Simulation summary

Task: estimate the r²SCAN+U+rVV10 result for NiCuBr₄ [P2₁].
Answer: net magnetization 0.00 μB/atom

Q: What does r²SCAN+rVV10 give for TlOBr [R-3m]?
A: The net magnetization is 0.00 μB/atom.

Q: What does DFT (r2SCAN) give for B2 titanium nickelide?
A: The net magnetization is 0.00 μB/atom.

Task: estimate the r²SCAN+rVV10 result for Bi₅AgMn₂Ca₅ [C2].
Answer: net magnetization 0.00 μB/atom

Task: estimate the r²SCAN+rVV10 result for Sc₂Rb₃Cs₃Cl₁₂ [Ia-3d].
Answer: net magnetization 0.00 μB/atom

Task: estimate the r²SCAN+U result for K₄GeV₇O₂₀ [Pc] (remark: the magnetic order is undecided).
Answer: net magnetization 0.06 μB/atom

Q: What does DFT (r2SCAN) give for Al₄IrLaSi₂ [P4/mmm]?
A: The net magnetization is 0.00 μB/atom.

Task: estimate the DFT (r2SCAN) result for AlIr₄RhY₂B₂ [P4/mbm].
Answer: net magnetization 0.00 μB/atom

Q: What does r²SCAN+U give for TiCuY₂O₆ [P-6m2] (remark: the magnetic order is undecided)?
A: The net magnetization is 0.12 μB/atom.

Task: estimate the DFT (r2SCAN) result for Pb₃Ba [R-3m].
Answer: net magnetization 0.00 μB/atom

Q: What does r²SCAN+rVV10 give for HfHgCu₂Te₄ [P-42m]?
A: The net magnetization is 0.00 μB/atom.

Q: What does rev-vdW-DF2 give for Te₂Br₆ [C2/m]?
A: The net magnetization is 0.00 μB/atom.

Task: estimate the rev-vdW-DF2 result for PbO [Cmcm].
Answer: net magnetization 0.00 μB/atom

Q: What does DFT (r2SCAN) give for FeZr₃ [C2/m]?
A: The net magnetization is 0.00 μB/atom.

Q: What does DFT (r2SCAN) give for Na2TlVO4 [I-42m]?
A: The net magnetization is 0.00 μB/atom.

Q: What does DFT (r2SCAN) give for Li₃PSe₄ (lithium tetraselenophosphate) [I-42m]?
A: The net magnetization is 0.00 μB/atom.

Q: What does DFT (PBEsol) give for MnCoSe₂ [I-42d]?
A: The net magnetization is 0.50 μB/atom.

Task: estimate the HSE06+D3 result for monoclinic Bi₅O₇I.
Answer: net magnetization 0.00 μB/atom

Task: estimate the r²SCAN+U result for Ni₇O₈ [C2/m].
Answer: net magnetization 0.00 μB/atom

Q: What does DFT (PBE) give for MgSO₄ (anhydrous magnesium sulfate) [I4₁/amd]?
A: The net magnetization is 0.00 μB/atom.

Q: What does hybrid DFT (HSE06) give for Li2GeP2 [I-42d]?
A: The net magnetization is 0.00 μB/atom.

Task: estimate the DFT (r2SCAN) result for stannite Cu2CdGeSe4 [I-42m].
Answer: net magnetization 0.00 μB/atom

Q: What does r²SCAN+rVV10 give for Ba3FeS5 [I4/mcm]?
A: The net magnetization is 0.44 μB/atom.

Q: What does DFT (r2SCAN) give for SnMnN₂ [Pna2₁]?
A: The net magnetization is 0.00 μB/atom.